Computed values

Compound, Space group, Method, Result
SnCuYTe3, "Pnma, No. 62", hybrid DFT (HSE06), theoretical minimum vertical gap between the valence and conduction bands 1.63 eV; theoretical Eg (with SOC) 1.02 eV; theoretical min. direct gap (incl. SOC) 1.43 eV
C14H14N4O4, "P-1, No. 2", r2SCAN+rVV10 shifted to the HSE06 gap, index of refraction at 589 nm along a principal axis tilted 49° from a 1.53; refractive index at 589 nm in a direction 45° from the b axis 1.86; index of refraction at 589 nm along a principal axis tilted 43° from a 2.10
Mg2Rb3Cl7, "I4/mmm, No. 139", r2SCAN+rVV10, principal EFG component Vzz at the Mg site -0.26 ×10²¹ V/m²; EFG asymmetry (Mg) 0.00; abs(CQ) for Mg 1.26 MHz; highest-frequency Mg NQR line 0.378 MHz
HfZr2NiIr2Ga3, Amm2, DFT (r2SCAN), CIELAB lightness L* 76; a* 4; yellowness (b*) -2; metric chroma C*ab 4
TaWIr2, Pmma, DFT (r2SCAN), D(EF) with spin-orbit interaction 0.57 per eV per atom; SOC-corrected cohesive energy 7.46 eV/atom
La2Ni5Cu5, Pmmm, DFT (r2SCAN), ε2^inter(3 eV) 12; ε2^inter(5 eV) 6.5
Co2TeSe3, C2/m, r2SCAN+rVV10, ε2^inter(3 eV) 10; ε2^inter(5 eV) 5.8
CrYBa2O6, "Fm-3m, No. 225", r2SCAN+U, volume per atom 14 Å³ per atom